orthorhombic BaCa2Ag4 (Immm, No. 71) | r2SCAN meta-GGA | quadrupole coupling size (Ca): 0.395 MHz | highest NQR line (Ca): 0.085 MHz
hexagonal La2Zn6Ge3 (P-62m, No. 189) | r2SCAN meta-GGA | reflectance (450 nm): 59 % | reflectance (550 nm): 62 % | reflectance (633 nm): 58 % | reflectance (650 nm): 57 %
monoclinic CsPuH2F6 (C2/c, No. 15) | r2SCAN meta-GGA | formation energy: -2.94 eV/atom
hexagonal Sr2CaSi6 (P6/mmm, No. 191) | r2SCAN meta-GGA | daylight through a 10 nm film: 68 % | width of hyperbolic range: 0.00 eV | mean interband ε2 from 800 to 2500 nm: 31
rhombohedral Zr2InN (R-3m, No. 166) | r2SCAN meta-GGA | electrons per atom (filled shells, Zr 4d): 2.8 | band centre from the Fermi level (filled shells, Zr 4d): -2.80 eV | electrons per atom (filled shells, In 5s): 1.1 | band centre from the Fermi level (filled shells, In 5s): -5.83 eV | electrons per atom (filled shells, In 5p): 2.2 | band centre from the Fermi level (filled shells, In 5p): -2.86 eV
orthorhombic Y4GaGe3 (Pmm2, No. 25) | r2SCAN meta-GGA | wavelength (dip in reflectance): 740 nm | reflectance (dip in reflectance): 37 %
Ta14NbAl (Cmmm) | r2SCAN meta-GGA | reflectance (450 nm): 44 % | reflectance (550 nm): 51 % | reflectance (633 nm): 62 % | reflectance (650 nm): 64 %
α-dinitrogen tetroxide | r²SCAN+rVV10 | mean Bader charge (N): 0.76 e | mean Bader charge (O): -0.38 e